Crystal & Symmetry & Theory & Remark & Result \\
\hline
orthorhombic Pt3PdNi4 & Pmm2, orthorhombic & r2SCAN & doubtful & formation energy from the elements -0.04 eV atom⁻¹ \\
tetragonal CuZnHgBSe4 & I-4, tetragonal & PBE0 & - & calculated bandgap energy 1.95 eV \\
trigonal ScHf3C2Te2 & P3m1, trigonal & MACE-MPA-0 (machine-learned potential) & - & elastic tensor component C44 95.19 GPa; isotropic Poisson ratio (VRH) 0.257; v_L (polycrystal) 5.034 km s⁻¹; v_t (polycrystal) 2.880 km s⁻¹; θ_D from elastic constants 366.6 K \\
Au2AsPS8 & P-4 & MACE-MPA-0 (machine-learned potential) & - & atomic volume 23.2 Å3/atom \\